Calculated properties

The mean spectrum of 8 random O atoms in a-In-Ga-O (cation ratio In:Ga = 1:2) (defect-free, quenched sample 6, 1 eV broadening, energy scale calibrated to ZnO's measured peak) was studied in r²SCAN with half a core hole (remark: such values missed their lab check; a learned potential made the glass), where its O K-edge onset energy (σ = 0.25 Mb) equals 532.50 eV, its O K-edge XAS centroid (528–548 eV) equals 539.18 eV, its energy position of peak 1 of 2 in the O K-edge X-ray absorption near-edge structure equals 535.0 eV and its position of the 2nd of 2 oxygen K-edge absorption peaks equals 538.3 eV.